Computed values

At the MACE-MPA-0 (machine-learned potential) level, InSbNb2O8 (C2) (remark: doubtful: the cell and its end members may not have kept one structure) shows an energy relative to the composition-weighted average of InNbO4 and SbNbO4 in their C2/c forms of 12.41 meV per atom.